First-principles data

* CoSc (Pm3̄m): r2SCAN rate of change of the top mode's frequency with pressure 3.2 cm-1/GPa, mode Grüneisen parameter γ of the highest optical phonon 1.41, minimum mode Grüneisen parameter γ_min (ω ≥ 50 cm-1) 1.41, bulk modulus of elasticity 101 GPa